According to r2SCAN meta-GGA, GaAl₂P₃(110) surface (space group Cmc2₁, No. 36) (7.6 Å film) has a surface energy γ of 0.90 J m⁻².
According to BEEF-vdW, MnCrFe₄Pt₂Pd₄ (space group P1̄, No. 2) (remark: doubtful: it includes the strain energy of another functional's geometry) has an E_mix (ref. MnFe₂PtPd₂ and CrFe₂PtPd₂, both C2/m) of 2.687 meV atom⁻¹.
At the r2SCAN meta-GGA level, InGaSeS (space group Ima2, No. 46) shows an average nearest-neighbor distance around S (CN = 2) of 2.298 Å.
At the SCAN+rVV10 level, Sc4Pt3Ag (space group R-3m) shows a density of states within about 0.4 eV of the Fermi energy of 0.567 states/eV per atom.